DFT results

At the PET-OMAD-S+D3(BJ) (machine-learned potential) level, ordered SnS0.5Se1.5 (#11) (remark: doubtful: it relaxed to a cell whose proportions differ from the given one's by over 8%) shows an atomic volume of 22.9 Å³ per atom.
At the rSCAN level, a (0 0 1)-oriented surface of WGeSi (#63) (11.5 Å film) (remark: doubtful: it includes the strain energy of another functional's geometry) shows a surface formation energy of 2.06 J/m2.
At the GGA-PBEsol level, ordered Ta0.5Nb0.5N (#150) shows an E_form of -1.35 eV/atom.
According to DFT-LDA, a (0 0 1)-oriented surface of TiNbN2 (#141) (8.6 Å film) (remark: doubtful: it includes the strain energy of another functional's geometry) has a surface formation energy of 1.76 J/m2.